a shorted capacitor of polar (Pca21) Hf0.5Zr0.5O2 (111) between Ir(111) electrodes, 6 cation planes thick, ordered alloy, fcc Ir strained to fit the film, abrupt single-domain model, polarization counted from cubic fluorite, with 1/2 F added for each outermost cation at its top interface, polarized away from the top interface, at the interface that the polarization points away from by r²SCAN+rVV10 (remark: not checked against measurements) => maximum O–cation rumpling at the film's termination (positive for O outward) 1.97 Å